DFT results

According to DD-r2SCAN, a S dopant on an O site (SO) in HZO [Pc, No. 7] (on the O site with 2 Hf + 1 Zr neighbours at a mean 2.11 Å, net spin 1 μB at charge +3 and 0 μB at charge +2, in a metastable form at charge +2) (remark: one charge is never the lowest (negative U); such values missed their lab check) has a spectral width of the emission at T = 0 K (e⁻ capture, initial q = +3) of 0.67 eV. According to PBE0-D3(BJ)/SMD//B3LYP-D4 with no outer waters and a literature proton hydration energy, the aqueous half-reaction [Cu(C<sub>2</sub>H<sub>6</sub>O<sub>2</sub>)(H<sub>2</sub>O)<sub>5</sub>]²⁺ + e⁻ ⇌ [Cu(C<sub>2</sub>H<sub>6</sub>O<sub>2</sub>)(H<sub>2</sub>O)<sub>2</sub>]⁺ + 3 H<sub>2</sub>O (ligand, in any protonation state: ethylene glycol) (remark: the same calculation in ωB97M-V/SMD missed its lab check; the method's mean absolute error on like measurements is 0.38 V) has an E° vs SHE of 0.49 V. According to PBEsol ΔSCF on r2SCAN+rVV10 geometries, a surface N atom (bonded to H and 3 Ti, and to Al of the adsorbate; 0.2 Å above the adsorbate-free surface's top heavy atom) beside the adsorbed product of the step N-H* + AlCl3 → N-AlCl2* + HCl on TiN(111), with a full layer of NH in the places of the next N (coverage 1.08 per nm²) (remark: its lab check passed, but had no case like this; an idealized termination; the product may have lower forms) has a N 1s core-level binding energy (CLBE, Fermi-level reference, aligned to one measured peak) of 397.36 eV and a N 1s core-level shift with respect to the substrate line of -0.08 eV. According to r2SCAN+rVV10, a shorted capacitor of tetragonal (P42/nmc) ZrO2 (100) between O-ended IrO2(100) electrodes (8 cation planes thick, clamped to the polar phase's lattice, pseudocubic indices, fourfold axis in the plane along the polar phase's long axis, rutile IrO2 strained to fit the film, single domain, planes counted from an interface, mean of both sides) (remark: not checked against measurements) has a layer-resolved density of states at E<sub>F</sub> for cation layer 1 of 0.033 per eV per cation, a layer-resolved density of states at E<sub>F</sub> for cation layer 2 of 0.0022 per eV per cation, a layer-resolved density of states at E<sub>F</sub> for cation layer 3 of 0.00018 per eV per cation and a layer-resolved density of states at E<sub>F</sub> for cation layer 4 of 1.6e-05 per eV per cation. According to optB88-vdW//rev-vdW-DF2, H<sub>2</sub>O* → OH* + H* on Rh(211) precovered with 7.5 O/nm² (1.07 nm² cell) (remark: not checked against measurements) has a ΔE of reaction with adsorbates at infinite separation of 0.21 eV. According to one-shot HSE06 on r2SCAN+rVV10 orbitals and geometries, a free-standing HfO<sub>2</sub> slab (parent phase: tetragonal P42/nmc, orientation: (101), cation layers: 5) (indexed on a 3.6 × 3.6 × 5.2 Å cell, with 4 × (O added as a peroxide) on each face per 45 Å² cell) (remark: this method missed its lab check; it may have no barrier to the lower form; only metastable; the k-mesh can miss a band edge) has an ionisation energy I from bulk E<sub>v</sub> (mean of top and bottom faces) of 8.92 eV. At the LAK on r2SCAN geometries level, a Zn atom (bonded to 4 O; 2.55 Å from the defect) at interstitial H (charge -1; as a hydroxyl; nearest metals Zn at 2.5 Å, Zn at 2.6 Å, Ga at 2.7 Å, In at 2.9 Å and Zn at 3.0 Å) in amorphous phase of In-Ga-Zn-O with 1:1:2 cation stoichiometry (remark: such values missed their lab check; a learned potential made the glass; metals trap two of the electrons, and in HSE06 such forms are almost never as stable as charge +1; includes a lasting rearrangement of the glass) shows a ⁶⁷Zn C_Q of 19.0 MHz. At the r2SCAN+rVV10 level, the reaction Ge-Ge + CH3OH → Ge-OCH3 + H-Ge of one molecule with one Ge-Ge bond in non-crystalline GeSe (at one 2.6 Å bond picked as typical, with the attacked Ge bonded to 3 Se and 1 Ge, and the leaving Ge to 2 Se and 1 Ge at angles of 94° and 103° to the bond) (remark: this method missed its lab check on reaction energies; a learned potential made the glass; the attacked bond doesn't fully break) shows a reaction energy relative to the gas-phase molecule and the pristine glass (negative = exothermic) of 0.76 eV.